According to r²SCAN+D3(BJ)-ATM, InSb3STe5 (Cm) has a formation energy of -0.2 eV per atom.

At the r2SCAN meta-GGA level, Ta2VC2Si (I4mm, #107) shows a formation energy of -0.3 eV per atom.

According to MACE-MPA-0 (machine-learned potential), Ru2PtNi (Cmmm) has a formation energy of 0.1 eV per atom.

According to r2SCAN meta-GGA, HfWO4 (Cmmm) has a formation energy of -2.7 eV per atom.